First-principles data

Q: What does HSE06 (relaxed in HSE06) give for H at an interstitial site in amorphous In-Ga-Mg oxide (In:Ga:Mg = 1:1:1 at. ratio) (remark: a learned potential made the glass; not checked against measurements; some of its traps are shallow in r2SCAN, and may ionise in a larger cell)?
A: The inter-site SD of the energy change on going from the hydride to a hydroxyl beside two trapped electrons at net charge -1 is 0.40 eV.